DFT results

| formula | space group | case | functional | remark | result |
|---|---|---|---|---|---|
| K<sub>3</sub>CuS<sub>2</sub> | No. 167 | 300 K | r2SCAN+rVV10 | - | κ<sub>ph</sub> 1.9 W m⁻¹ K⁻¹; isotopically pure κ<sub>ph</sub> 1.9 W m⁻¹ K⁻¹; κ<sub>L</sub> at 100 nm grain size 1.4 W m⁻¹ K⁻¹; lattice thermal diffusivity 1.4 mm²/s; constant-volume heat capacity 1.32 MJ/(m³ K); heat-capacity-weighted anharmonic linewidth (% of frequency) 3.1 |
| K<sub>2</sub>AgP | No. 63 | - | HSE06 | - | electronic dielectric constant 5.65; refractive index (RI) 2.38; Δn 0.509; R (below E<sub>g</sub>) 0.166; electronic part of the polarisability (α<sub>el</sub>) 15.9 Å³ per formula unit |
| Ba<sub>4</sub>NiO<sub>6</sub> | No. 167 | 300 K | r2SCAN+U | - | percentage ratio of third-order to harmonic forces under classical thermal sampling 17; percent of heat-carrying phonon scattering due to four-phonon processes 5; percentage of κ<sub>lat</sub> carried by phonon coherences 9 |
| MgBeO<sub>2</sub> | No. 33 | - | r2SCAN | without LO-TO splitting | highest phonon wavenumber at q = 0 (without LO–TO splitting) 854 1/cm |
| chalcopyrite MgSnSb<sub>2</sub> | - | - | r2SCAN and r2SCAN+rVV10 | - | maximum Pockels coefficient r<sub>max</sub> 7.46 pm/V; maximum electro-optic figure of merit n³r 305 pm/V; largest n³r divided by the dielectric constant along the field 22.5 pm/V |
| perovskite NaSbO<sub>3</sub> | No. 62 | 600 K | r2SCAN | - | intragranular κ<sub>lat</sub> along the a axis (grain size 100 nm) 3.5 W m⁻¹ K⁻¹; lattice thermal conductivity along the b axis within a single 100 nm grain 3.5 W m⁻¹ K⁻¹; κ<sub>L</sub> ∥ c (within one 100 nm grain) 3.7 W m⁻¹ K⁻¹ |
| Ag<sub>2</sub>MnGeTe<sub>4</sub> | No. 121 | - | r2SCAN+rVV10 | - | vibrational Helmholtz free energy at 50 K 19 meV per atom; vibrational Helmholtz free energy at 100 K 11 meV per atom; vibrational Helmholtz free energy at 200 K -20 meV per atom; vibrational Helmholtz free energy at 298 K -62 meV per atom; vibrational Helmholtz free energy at 600 K -234 meV per atom; vibrational Helmholtz free energy at 1000 K -523 meV per atom |
| CaNbO<sub>2</sub>N | No. 26 | - | HSE06 | - | electronic dielectric constant 5.72; refractive index (RI) 2.39; Δn 0.292; R (below E<sub>g</sub>) 0.168; electronic part of the polarisability (α<sub>el</sub>) 9.06 Å³ per formula unit |
| GaAlSe<sub>3</sub> | No. 9 | - | r2SCAN and r2SCAN+rVV10 | - | highest polar LO phonon frequency 430 1/cm |
| Cs<sub>2</sub>SiS<sub>3</sub> | No. 12 | 300 K | r2SCAN+rVV10 | - | median mean free path Λ of thermal energy carriers 9.4 nm; median v<sub>g</sub> (heat carriers) 1.7 km/s; median relaxation time of heat-carrying phonons 5.0 ps |
| AsO<sub>2</sub> | No. 62 | 300 K | r2SCAN+rVV10 | - | κ-weighted median phonon group velocity for transport along the most conductive direction 2.1 km/s; κ-weighted median phonon lifetime for transport along the most conductive direction 2.7 ps |
| Sr<sub>2</sub>CuO<sub>2</sub>I<sub>2</sub> | No. 139 | 600 K | r2SCAN+rVV10 | - | percentage ratio of third-order to harmonic forces under classical thermal sampling 26; percent of heat-carrying phonon scattering due to four-phonon processes 9; percentage of κ<sub>lat</sub> carried by phonon coherences 8 |
| K<sub>3</sub>Lu(PO<sub>4</sub>)<sub>2</sub> | No. 11 | - | r2SCAN | - | K RMS displacement per axis at 298 K 0.125 Å; Lu RMS displacement per axis at 298 K 0.076 Å; P RMS displacement per axis at 298 K 0.076 Å; O RMS displacement per axis at 298 K 0.114 Å |
| wurtzite BeO | - | - | r2SCAN | signs depend on the cell's orientation | electronic contribution to the electro-optic coefficient r33 0.11 pm/V; electronic contribution to the electro-optic coefficient r13 0.06 pm/V; electronic contribution to the electro-optic coefficient r51 0.06 pm/V |
| CaHgO<sub>2</sub> | No. 166 | 300 K | r2SCAN | - | median mean free path Λ of thermal energy carriers 53 nm; median v<sub>g</sub> (heat carriers) 2.9 km/s; median relaxation time of heat-carrying phonons 20 ps |
| Sr<sub>2</sub>CrVO<sub>6</sub> | No. 225 | 300 K | r2SCAN+U | - | frequency ω at which the normalized cumulative κ<sub>L</sub> reaches 50% 111 1/cm; frequency ω at which the normalized cumulative κ<sub>L</sub> reaches 90% 306 1/cm |
| CaNiP2O7 | P-1, #2 | evaluated at temperature T = 600 K | r2SCAN+U | - | intragranular κ<sub>lat</sub> along the a axis (grain size 100 nm) 1.4 W m⁻¹ K⁻¹; lattice thermal conductivity along the b axis within a single 100 nm grain 1.7 W m⁻¹ K⁻¹; κ<sub>L</sub> ∥ c (within one 100 nm grain) 1.4 W m⁻¹ K⁻¹ |
| Ca<sub>5</sub>Mn<sub>4</sub>O<sub>9</sub> | No. 8 | - | r2SCAN+U | - | heat capacity per unit mass at constant volume and 298 K 0.673 J g⁻¹ K⁻¹ |
| K<sub>2</sub>Zn(NH<sub>2</sub>)<sub>4</sub> | No. 2 | - | r2SCAN | - | electronic dielectric constant 2.65; ionic part of the relative permittivity 2.95; refractive index (RI) 1.63; Δn 0.086; R (below E<sub>g</sub>) 0.057; electronic part of the polarisability (α<sub>el</sub>) 14.2 Å³ per formula unit |
| Sr<sub>2</sub>RhF<sub>7</sub> | No. 14 | - | r2SCAN | - | upper limit of the phonon spectrum 574 1/cm; highest Γ-point LO phonon wavenumber 574 1/cm; arithmetic mean of the phonon frequencies 258 1/cm; Θ<sub>D</sub> from the first moment of the phonon DOS 495 K; width of the largest phonon bandgap 52 1/cm; vibrational zero-point energy 48.0 meV per atom |
| NaAlO<sub>2</sub> | No. 92 | - | r2SCAN | - | vibrational Helmholtz free energy at 50 K 76 meV per atom; vibrational Helmholtz free energy at 100 K 74 meV per atom; vibrational Helmholtz free energy at 200 K 66 meV per atom; vibrational Helmholtz free energy at 298 K 51 meV per atom; vibrational Helmholtz free energy at 600 K -29 meV per atom; vibrational Helmholtz free energy at 1000 K -189 meV per atom |
| CaCu2O3 | Pmmn | at 600 K | r2SCAN | - | lattice thermal conductivity (κ<sub>l</sub>) along [100] 5.0 W m⁻¹ K⁻¹; lattice contribution to the b-axis thermal conductivity 4.8 W m⁻¹ K⁻¹; c-axis lattice thermal conductivity 1.8 W m⁻¹ K⁻¹ |
| Rb<sub>2</sub>SrCr<sub>2</sub>O<sub>8</sub> | No. 166 | electrons in the conduction band | r2SCAN + spin-orbit coupling | - | Seebeck coefficient (1e+18 cm⁻³ doping, 300 K) -733 μV K⁻¹; Seebeck coefficient (1e+19 cm⁻³ doping, 300 K) -534 μV K⁻¹; Seebeck coefficient (1e+20 cm⁻³ doping, 300 K) -337 μV K⁻¹; Seebeck coefficient (1e+21 cm⁻³ doping, 300 K) -147 μV K⁻¹ |
| Li<sub>3</sub>VO<sub>4</sub> | No. 31 | - | r2SCAN | signs depend on the cell's orientation | piezoelectric charge constant (d<sub>15</sub>) 3.7 pC/N; piezoelectric charge constant (d<sub>24</sub>) 5.2 pC/N; piezoelectric charge constant (d<sub>31</sub>) 4.8 pC/N; piezoelectric charge constant (d<sub>32</sub>) 4.2 pC/N; piezoelectric charge constant (d<sub>33</sub>) -10.8 pC/N |